Computed values

Calculations on a (100) slab of orthorhombic Ga<sub>2</sub>AlNP<sub>2</sub> (space group Imm2, No. 44) (7.3 Å slab) with r²SCAN (remark: doubtful: it includes the strain energy of another functional's geometry) yield a surface energy σ of 0.93 J/m².
With GGA-PBE, we obtain for a (111) slab of elemental silicon (12.5-Å-thick slab passivated with hydrogen) a CBM depth below vacuum of 3.78 eV.
Calculations on the (110) surface of MnPtSb (space group F-43m) (6.5 Å film) with GGA-PBEsol yield a surface energy σ of 1.23 J/m².
With PET-OMat-S (machine-learned potential), we obtain for tetragonal Ga<sub>2</sub>SbP (space group P-4m2, No. 115) a Debye characteristic temperature from elastic data of 309.3 K.
With GGA-PBEsol, we obtain for Cr on the vanadium site in tetragonal ScVSi<sub>2</sub>S<sub>2</sub> (space group P4mm, No. 99) (1 in every 4 substituted) a N(E) within ~0.4 eV of E<sub>F</sub> of 0.417 states/eV per atom, a DOS spin polarization near E<sub>F</sub> of 35.03 %, a net magnetic moment of the simulation cell (spin only) of 3.748 μ_B and a largest local spin magnetic moment μ<sub>spin</sub> of 2.327 μ_B.
With r²SCAN+rVV10, we obtain for a (11-20) slab of hexagonal PtAs (space group P6<sub>3</sub>/mmc, No. 194) (5.8 Å slab) (remark: doubtful) a N(E) within ~0.4 eV of E<sub>F</sub> of 0.508 states/eV per atom.
Calculations on a neutral C vacancy in tetragonal Si<sub>2</sub>GeC (space group P-4m2, No. 115) (32-atom supercell) with GGA-PBE yield a mean radial displacement of the defect's first coordination shell (positive outward) of -0.162 Å and a max. displacement of host atoms of 0.306 Å.
Calculations on a (10-10) slab of wurtzite cadmium(II) selenide (space group P6<sub>3</sub>mc, No. 186) (3.8 Å slab) with PET-OMat-S (machine-learned potential) yield a surface energy σ of 0.20 J/m².
Calculations on trigonal InBN<sub>2</sub> (space group P3m1, No. 156) with PW91 yield a CBM effective mass of 0.16 m₀.
Calculations on trigonal SnGe<sub>4</sub>C (space group P3m1, No. 156) with GGA-PBE yield a formation energy per atom of 0.52 eV/atom.
Calculations on a (10-10) slab of wurtzite cadmium monosulfide (space group P6<sub>3</sub>mc, No. 186) (14.6 Å slab) with HSE06@PBE yield a calculated band gap E<sub>g</sub> of 2.21 eV. In experiments on bulk CdS (wurtzite, P63mc), the band gap is 2.45 eV.
With GGA-PBEsol, we obtain for a (010) slab of monoclinic Li<sub>3</sub>Al<sub>2</sub>GaO<sub>6</sub> (space group C2/m, No. 12) (4.3 Å slab) a surface energy σ of 2.24 J/m².